The etch step (*Si)GeF3 + HF(g) → *SiH + GeF4(g) (HF breaking the last Ge-Si back bond; once the site has reacted with 2 HF) on Si0.5Ge0.5(100)-2×1 capped with one H per dimer atom (Ge site, starting bonds (Å): F 1.72, F 1.74, F 1.74, Si 2.39, cell 1.22 nm²) was studied in ωB97M-V//r2SCAN+rVV10 with a CCSD(T) cluster correction (remark: r2SCAN+rVV10 missed its lab check on barriers; a lower path may exist; one random arrangement of the alloy), where its activation barrier (from the adsorbed state) equals 2.42 eV, its transition-state energy (relative to the separated reactants) equals 2.07 eV and its reverse barrier (from the adsorbed products) equals 2.21 eV. The reaction O-H* + SiH2(NHtBu)2 → O-SiH(NHtBu)2* + H2 (first ligand exchange) on α-cristobalite SiO2(101) with 4.9 single silanols per nm² (1.63 nm² cell) was studied in HSE06-D3(BJ)//r2SCAN+rVV10 with a ωB97M-V cluster correction (remark: r2SCAN+rVV10 missed its lab check on barriers), where its activation barrier (from the adsorbed state) equals 1.61 eV, its transition-state energy (relative to the separated reactants) equals 0.40 eV, its reverse barrier (from the adsorbed products) equals 2.60 eV and its overall barrier (largest rise from any state to a later one, desorption included) equals 1.61 eV. The etch step (*Ge)(*Si)(*SiH)SiF + HF(g) + H2O(g) → (*Ge)(*Si)SiF2 + *SiH2 + H2O(g) (HF breaking the Si-Si dimer bond, with H2O as the proton's relay; Ge in place of one of the site's Si neighbours) on Si(100)-(2×1):H with one H on each dimer atom (1.18 nm² slab cell) was studied in rev-vdW-DF2//r2SCAN+rVV10 (remark: r2SCAN+rVV10 missed its lab check on barriers), where its activation barrier (from the adsorbed state) equals 1.03 eV, its transition-state energy (relative to the separated reactants) equals 0.29 eV and its reverse barrier (from the adsorbed products) equals 1.91 eV. Within ωB97M-V//r2SCAN+rVV10, the reaction N-Hf(C5H5)(NMe2)2* + NH3 → N-Hf(C5H5)(NH2)(NMe2)* + HNMe2 (co-reactant's ligand exchange; following N-H* + HfCp(NMe2)3 → N-Hf(C5H5)(NMe2)2* + HNMe2; the grafted Hf is bonded to one NH of the surface) on beta-Si3N4 (0001) surface, 6.0 NH2/nm² + 6.0 NH/nm² (in-plane supercell area 1.50 nm²) (remark: r2SCAN+rVV10 missed its lab check on barriers) is found to have an activation barrier (from the adsorbed state) of 0.82 eV, a transition-state energy (relative to the separated reactants) of 0.49 eV, a reverse barrier (from the adsorbed products) of 0.47 eV and an overall barrier (largest rise from any state to a later one, desorption included) of 0.82 eV. Within HSE06-D3(BJ)//r2SCAN+rVV10, the reaction RuO3(OH)* + H2 → (RuO3(OH)·H2)* (with its H-H bond parted) on amorphous Al2O3 with 7.2 OH per nm², carrying the product of O-H* + RuO4 → O-RuO3(OH)* (in-plane cell area 1.11 nm²) (remark: not checked against measurements; its electronic state is in doubt; one patch of a glass that a learned potential made; the slab has a lower form) is found to have an activation barrier (from the adsorbed state) of 0.14 eV.